| Formula | Symmetry | Case | Theory | Remark | Result |
|---|---|---|---|---|---|
| Ta16AlGa | C2/m | - | r2SCAN | - | theoretical band-gap energy 0.00 eV |
| Ti₂SnBaO₆ | Cm | - | r2SCAN | - | atomic volume 12.9 Å³/atom |
| TiNbMoCu | Pmmm | +1.5% biaxial strain in the (001) plane | PBEsol | - | atomic volume 15.4 Å³/atom |
| CaSrS₂O₈ | R-3 | -0.8% uniaxial strain along [0001] | HSE06 | - | theoretical band-gap energy 8.09 eV |
| TiCs₂F₂I₄ | C2/m | - | r2SCAN | - | directionally averaged hole effective mass (harmonic mean) 1.015 m₀; median energy of optical transitions 6.522 eV |
| NbZrGe₂ | P-6m2 | at 5 GPa | r2SCAN | - | density of states within about 0.2 eV of the Fermi energy 0.500 states/eV per atom; mean carrier speed at the Fermi energy 5.374 10⁵ m/s |
| NaS | Cmce | +0.75% shear strain between [100] and [010] | HSE06 | - | average nearest-neighbor distance 2.449 angstrom; shortest S–X distance (X in the first shell) 2.115 angstrom; longest S bond length in the first coordination shell 2.115 angstrom |
| ordered InP₀.₂₅Sb₀.₇₅ | R3m | - | r2SCAN | - | cell parameter a 4.524 angstrom; unit cell dimension c 44.39 angstrom; crystal density 5.417 g/cm^3; average nearest-neighbor distance 2.729 angstrom; shortest P–X distance (X in the first shell) 2.564 angstrom; longest P bond length in the first coordination shell 2.704 angstrom |
| Co₃NbTi₂ | Amm2 | at 10 GPa | r2SCAN | - | density of states within about 0.2 eV of the Fermi energy 0.933 states/eV per atom; spin polarization near EF -34.40 %; maximum local spin moment 1.464 μB |
| TiGeO4 | I-4 | on the lattice of SiGeO4 | PBEsol | doubtful: the pseudopotential, basis or grid may have caused an error | median energy of optical transitions 7.553 eV |
| Si2H7NS | Cc | - | HSE06 | - | theoretical band-gap energy 3.97 eV |
| InCo₂MnN | P4/mmm | +1.6% uniaxial strain along [001] | HSE06 | - | theoretical band-gap energy 0.00 eV |
| Al₆PtCoNb₄ | P-3m1 | -2.4% biaxial strain in the (0001) plane, other dimensions held | r2SCAN | - | density of states within about 0.4 eV of the Fermi energy 0.527 states/eV per atom; E_strain 24.31 meV/atom; mean biaxial stress (tension positive) -11.11 GPa |
| ScYOS₂ | P4/nmm | - | PBEsol | - | crystal density 3.916 g/cm^3; average nearest-neighbor distance 2.344 angstrom; cell parameter a 3.724 angstrom; unit cell dimension c 13.09 angstrom; mean distance d_avg of the 4 nearest atoms from the Y site 2.196 angstrom |
| Au5NiBi | P4/mmm | - | vdW-DF3-opt1 | - | atomic volume 19.1 Å³/atom |
| TaHf₂VSi₄ | Pmmm | - | r2SCAN | - | longest V bond length in the first coordination shell 2.530 angstrom |
| HfNbZr2Ti4As4 | Amm2 | - | LDA | - | density of states within about 0.4 eV of the Fermi energy 0.649 states/eV per atom |
| Hg₃Zn₃Se₅Te | P3m1 | - | PBEsol | - | atomic volume 26.5 Å³/atom |
| In₂RuZr₆ | P-62m | - | PBEsol | without LO-TO splitting | highest optical phonon frequency at Γ 202 cm-1 |
| Ge₄TeF₆ | R3 | - | r2SCAN+rVV10 | - | theoretical band-gap energy 1.57 eV |
| ordered Ba₀.₅Sr₀.₅Ni₃ | R-3m | at 2 GPa | r2SCAN | - | change in cell volume -2.448 % |
| BiPbRb | P6₃mc | - | PBEsol | - | formation enthalpy -0.23 eV per atom |
| wurtzite-derived Mg₂PN₃ | - | -1.2% biaxial strain in the (100) plane | DD-r2SCANH | - | theoretical direct gap Eg,dir 6.867 eV |
| PdPtSi | P4/nmm | - | vdW-DF3-opt1 | - | density of states within about 0.2 eV of the Fermi energy 0.189 states/eV per atom |